- Al₂Pd₂Mg (P4/mbm): r2SCAN width of hyperbolic range 0.00 eV, mean interband ε2 from 800 to 2500 nm 33
- In₂Mg₂SrBa₂ (R3̄m): r2SCAN width of hyperbolic range 0.00 eV, mean interband ε2 from 800 to 2500 nm 32